Simulation summary

DD-RSH-CAM run on FeSi-type RuSi, substitutional Sb on the Si site (remark: a further charge may be stable; this method missed its lab check) finished: maximum stable charge state = 1 e, q_min (lowest stable charge state) = 0.00 e